Calculated properties

Ga4PAs2Sb in R3m; r2SCAN meta-GGA; unit-cell edge length a: 4.052 Å; c-axis length: 39.79 Å; mass density: 5.121 g cm⁻³; avg. NN distance rNN: 2.445 Å
Rh3BaB2 in P6/mmm; r2SCAN meta-GGA; unit-cell edge length a: 5.741 Å; c-axis length: 2.960 Å; mass density: 9.192 g cm⁻³; avg. NN distance rNN: 2.345 Å